Computed values

According to PBE0-D3(BJ), gaseous YBr2 has an Y-Br bond distance, center to ligand of 2.569 Å, an IAO atomic charge at the Y center of 0.79 e and a net atomic charge of the central yttrium atom by Bader partitioning of 1.44 e.